When orthorhombic Mn₆Al₂GaSi₃ (manganese aluminum gallium silicide) (No. 71) is calculated with DFT (PBEsol), the ΔE_mix vs. I4/mmm Mn₂AlSi and I4/mmm Mn₂GaSi is -3.296 meV per atom, the polycrystalline Poisson's ratio ν (Hill average) is 0.306, the longitudinal wave speed cL in a polycrystal is 6.708 km/s, the transverse elastic wave velocity in the polycrystal is 3.548 km/s and the Debye temperature derived from elastic moduli is 517.7 K.